## rhodium (111) surface, bare before adsorption, with 8.0 × 10¹⁴ S atoms/cm² adsorbed, 0.75 nm² cell
r²SCAN+rVV10 results
remark: from a provisional projection; r2SCAN+rVV10's magnetism here may be an artefact
mean ICOHP of the intact back bonds to Rh before the modification (surface Rh bonded to 1 S of the added atoms): -1.27 eV
mean ICOHP of the intact back bonds to Rh after the modification (surface Rh bonded to 1 S of the added atoms): -1.16 eV